Calculated properties

| crystal | space group | method | shear modulus [GPa] | Young's modulus [GPa] |
|---|---|---|---|---|
| Mg13Ti3O14 | Pm-3m | r²SCAN | 123 | 293 |